Sc2Te5S in Cm by PET-OMAD-S (machine-learned potential) (remark: doubtful: it includes the strain energy of another functional's geometry) → excess enthalpy over a mechanical mixture of Cmcm ScTe₃ and Cmcm ScS₃ 35.99 meV per atom